## CaBi2PdO6 (calcium bismuth palladium oxide) (No. 146), holes
HSE06 + spin-orbit coupling results
Seebeck coefficient at 900 K and a carrier concentration of 1e+18 cm⁻³: 789 μV K⁻¹
Seebeck coefficient at 900 K and a carrier concentration of 1e+19 cm⁻³: 590 μV K⁻¹
Seebeck coefficient at 900 K and a carrier concentration of 1e+20 cm⁻³: 393 μV K⁻¹
Seebeck coefficient at 900 K and a carrier concentration of 1e+21 cm⁻³: 205 μV K⁻¹

## intermetallic LaMgGa (No. 189), n-type conduction
HSE06 + spin-orbit coupling results
Seebeck coefficient at 900 K and a carrier concentration of 1e+18 cm⁻³: -2 μV K⁻¹
Seebeck coefficient at 900 K and a carrier concentration of 1e+19 cm⁻³: -3 μV K⁻¹
Seebeck coefficient at 900 K and a carrier concentration of 1e+20 cm⁻³: -15 μV K⁻¹
Seebeck coefficient at 900 K and a carrier concentration of 1e+21 cm⁻³: -67 μV K⁻¹